compound	case	functional	remark	indium-115 quadrupolar coupling C_Q [MHz]	EFG asymmetry parameter η
amorphous phase of In-Ga-Zn-O with 2:3:1 cation stoichiometry	In atom (with a share of the trapped electrons; neighbours O at 2.12, 2.23, 2.36 and 2.37 Å; nearest metal Zn at 2.66 Å; 3.88 Å from the defect) at an O vacancy with one H 6.0 Å away (charge -1; as H on metal; the missing O was bonded to 1 In and 2 Ga; the metals nearest to the vacant site are In at 2.0 Å, Zn at 2.3 Å, Ga at 2.5 Å, Ga at 3.0 Å and In at 3.1 Å)	LAK on r²SCAN geometries	such values missed their lab check, which had only other elements; a learned potential made the glass; it may ionize in a larger cell; metals trap two of the electrons, and in HSE06 such forms are almost never as stable as charge +1	-238	0.61
a-InZnO (In:Zn = 5:1)	In atom (neighbours O at 2.10, 2.15, 2.21 and 2.25 Å; H at 1.83 Å; nearest metal In at 3.53 Å; 1.83 Å from the defect) at an O vacancy holding two H (charge 0; as two H on metals; the missing O was bonded to 3 In; nearest metals In at 2.0 Å, In at 2.1 Å, In at 2.2 Å, In at 3.3 Å and Zn at 3.3 Å)	DFT-r2SCAN	such values missed their lab check, which had only other elements; a learned potential made the glass; the sign means little, as η is near 1	250	0.89
amorphous phase of In-Ga-Zn-O with 3:2:1 cation stoichiometry	In atom (with a share of the trapped electrons; neighbours O at 2.15, 2.25, 2.37 and 2.55 Å; nearest metal In at 3.16 Å; 2.63 Å from the defect) at interstitial H (charge -1; as a hydroxyl; nearest metals In at 2.6 Å, Ga at 2.6 Å, In at 2.6 Å, In at 2.6 Å and Ga at 2.9 Å)	HSE06 on r²SCAN geometries	such values missed their lab check, which had only other elements; a learned potential made the glass; it may ionize in a larger cell; metals trap two of the electrons, and in HSE06 such forms are almost never as stable as charge +1	342	0.26
a-InZnO (In:Zn = 1:1)	In atom (bonded to 5 O; 2.59 Å from the defect) at interstitial H (charge +1; as a hydroxyl; nearest metals Zn at 2.3 Å, Zn at 2.3 Å, Zn at 2.6 Å, In at 2.6 Å and In at 2.8 Å)	DFT-r2SCAN	such values missed their lab check, which had only other elements; a learned potential made the glass	-266	0.27